Computed values

rutile SnO2, interstitial Ar (Ar_i) diffusion, path: the lowest for long-range travel along one line, charge 0
functional: DFT (r2SCAN)
remark: not checked against measurements
migration barrier at a hydrostatic volumetric strain of -1.5%: 0.272 eV
migration barrier at a hydrostatic volumetric strain of +1.5%: 0.225 eV
migration energy at -2% biaxial strain in the (001) plane: 0.302 eV
migration energy at +2% biaxial strain in the (001) plane: 0.197 eV
diffusion barrier for the most favourable orientation under uniaxial [100] loading, strain -1%: 0.248 eV
diffusion barrier for the most favourable orientation under uniaxial [100] loading, strain +1%: 0.239 eV

a-SiO2 (4.1 OH/nm²), reaction O-H* + SiMe(NMe2)3 → O-SiMe(NMe2)2* + HNMe2 (first ligand exchange), 1.45 nm² supercell
functional: transition-state theory on HSE06-D3(BJ)//r²SCAN+rVV10
remark: r2SCAN+rVV10 missed its lab check on barriers; one patch of a glass that a learned potential made
lg(k/s⁻¹) for passage over the barrier from the adsorbed state at 100 °C: -1.0
lg(k/s⁻¹) for passage over the barrier from the adsorbed state at 200 °C: 2.0
lg(k/s⁻¹) for passage over the barrier from the adsorbed state at 300 °C: 3.9
lg(k/s⁻¹) for passage over the barrier from the adsorbed state at 400 °C: 5.2

clean AlN(10-10) surface, ordered monolayer of the carboxylic acid C13H23F3O2 (R-COOH → RCOO* + H*, R = 12,12,12-trifluorododecyl, H* on a surface anion), 3.24 molecules/nm², 1 per cell
functional: rev-vdW-DF2
gauche defect count of the molecular tails: 0 per cell
mean number of adsorbate–substrate bonds: 2 per molecule
average length of the bonds between the molecule's oxygen and surface aluminum: 1.89 Å

Ti-doped 4H-SiC (P6₃mc, 1.56% of C sites substituted, 7.6×10²⁰ cm⁻³), periodic supercell, dopant charge state q = 0, k site next to 4 Si, undoped r2SCAN cell parameters, site point group Cs, SOC not included
functional: TASK on r²SCAN geometries
remark: not checked against measurements; other states lie between the host-like edges
calculated minimum filled-to-empty band gap E_gap of the doped material across the Brillouin-zone sampling points: 0.969 eV

an adatom of Sb on free-standing monolayer GaSe
functional: hybrid DFT (HSE06)
remark: the same atoms are lower as another defect; a charge is only barely stable; such values missed their lab check
acceptor level (0/−1) above Ev: 2.75 eV
acceptor level (0/−1) below Ec: 0.10 eV
Fermi-level position of the 0/-1 charge-state transition, with the vacuum level as zero: -3.56 eV

heavily doped InGaZnO4 (R3m) in which 1.4×10²¹ manganese atoms per cm³ replace 11.1% of the indium atoms, layered Ga/Zn ordering, periodically repeated neutral impurities, r2SCAN lattice of the pure host crystal, spin-orbit coupling not included
functional: TASK on r²SCAN geometries
remark: not checked against measurements
zone-folding-corrected conduction-band group velocity relative to the undoped band's, at the Fermi level that one electron per dopant would give: 0.96
Bloch spectral weight of the unfolded CB where EF would lie if each dopant donated one electron: 94 %
Mn-derived fraction of the conduction band (CB) at the nominal Fermi level for one electron per impurity: 2.8 %
projected weight of the undoped conduction band on the atom to be replaced, at the level one electron per dopant would reach: 2.8 %

cubic BN, Si-vacancy pair (Si_B–Vac_B), charge 0, spin 1, about Cs symmetry, nucleus: N with 3 B at 1.50 to 1.52 Å, 2.8 Å from the atom with the most spin, mean of 2 alike
functional: hybrid DFT (HSE06)
smallest-magnitude principal value of the ¹⁴N hyperfine tensor: 11.0 MHz
intermediate-magnitude principal value of the ¹⁴N hyperfine tensor: 11.4 MHz
A(¹⁴N) principal value (largest in magnitude): 48.1 MHz
core spin-polarisation contribution to the ¹⁴N Fermi contact term: -12.2 MHz

gaseous SiMe3(OCH2CF3), name: trimethyl(2,2,2-trifluoroethoxy)silane
functional: binary-encounter-Bethe (BEB) theory on G0W0 levels//ωB97X-D3(BJ)
remark: not checked against measurements
total electron ionization cross section at 12 eV: 0.226 Å²
total electron ionization cross section at 15 eV: 1.49 Å²
total electron ionization cross section at 20 eV: 5.57 Å²
total electron ionization cross section at 30 eV: 12.5 Å²
total electron ionization cross section at 50 eV: 18.9 Å²
total electron ionization cross section at 70 eV: 20.8 Å²

the gas-phase protolysis Ti(CH3O)2Br2 + CH3OH → Ti(CH3O)3Br + HBr
functional: ωB97X-D3(BJ)
internuclear separation of the reacting Ti–Br bond in the first reactant: 2.36 Å
Ti-Br Mayer BO (reacting bond, reactant 1): 1.02
Hirshfeld partial charge on the Ti atom of the first reactant: 0.49 e
H–O bond length (reacting bond, second reactant): 0.96 Å
MBO(H–O) for the reacting bond in the second reactant: 0.98

N substituting for O, with F added, near the a-Al2O3/a-InGaZnO4 interface, at a depth of 6.5 Å in amorphous InGaZnO4 from interface 1
functional: DFT (r2SCAN)
remark: one site in one model; one charge is only metastable; the glass itself may hold the carrier; includes a wider rearrangement of the stack; the same calculation in HSE06 missed its lab check
Fermi level above the amorphous InGaZnO4 VBM at which charge states +2 and +1 have equal formation energy: 1.57 eV

gaseous SiCl2(OMe2), name: dichloro(dimethyl ether)silicon
functional: G0W0@ωB97X-D3(BJ)//ωB97X-D3(BJ)
binding energy of the occupied level numbered 1 from the HOMO, degenerate sets counted once: 8.7 eV
binding energy of the occupied level numbered 2 from the HOMO, degenerate sets counted once: 10.9 eV
binding energy of the occupied level numbered 3 from the HOMO, degenerate sets counted once: 11.3 eV
binding energy of the occupied level numbered 4 from the HOMO, degenerate sets counted once: 11.6 eV
binding energy of the occupied level numbered 5 from the HOMO, degenerate sets counted once: 12.1 eV
binding energy of the occupied level numbered 6 from the HOMO, degenerate sets counted once: 12.3 eV

bare, unpassivated NiSi(010) (space group No. 62, Pnma setting, b shortest), Cl atom (bonded to Si, and to Ni of the surface) of intact adsorbed SiCl2, at a coverage of 0.89/nm²
functional: PBEsol ΔSCF on r²SCAN+rVV10 geometries
remark: its lab check passed, but had no case like this; the thin slab distorts; the surface is metastable, as it has a lower form; at best metastable, as a reacted form is lower
EB(Cl 2p3/2) (EF = 0, calibrated to one experimental line): 199.23 eV